Ba$_{2}$SrNSb (space group P4/mmm) | r2SCAN | formation energy -1.04 eV/atom
intermetallic HfZr$_{3}$Pd$_{2}$ (space group P4mm), at 2 GPa | r2SCAN | lowest optical phonon at the zone centre (negative if imaginary) 69.62 cm⁻¹
In$_{5}$As$_{3}$Sb$_{2}$ (space group I$\bar{4}$m2) | r2SCAN (remark: without LO-TO splitting) | highest zone-center phonon frequency 212 cm-1
Ti2HgCl4 (space group C2/m), at 2 GPa | SCAN+rVV10 | computed band gap 0.31 eV
cesium rubidium lithium iodide (CsRbLi$_{2}$I$_{4}$) (space group Imm2) | r2SCAN | highest zone-centre vibration of the computed cell 321.2 cm⁻¹ | energy of mixing from CsLiI2 and RbLiI2 in the Immm structure 2.521 meV/atom
AgAuSn8 (space group C222) | r2SCAN (remark: doubtful: the cell and its end members may not have kept one structure) | energy of mixing from AuSn4 and AgSn4 in the Ccce structure 1.682 meV/atom
Mg$_{2}$SbN (space group R$\bar{3}$m) | r2SCAN | formation energy -0.66 eV/atom
Na3LuBrCl5 (space group P1) | r2SCAN+D3(BJ)-ATM+SOC | volume 26.1 Å³/atom